Computed values

When Ta4W2Mo3 in P-3m1 is calculated with r2SCAN+SOC, the formation energy is -0.15 eV/atom.
We ran HSE06 on RuNi4Ga5 in P4/mmm (remark: doubtful: it includes the strain energy of another functional's geometry) and found that its formation energy is -0.46 eV/atom.
We ran SOGGA11 on Hf2TiSnZn2N2 in Amm2 and found that its formation energy is -0.46 eV/atom.
We ran SOGGA on PdPt5CoAl2 in Fmm2 (remark: doubtful: it includes the strain energy of another functional's geometry) and found that its formation energy is -0.53 eV/atom.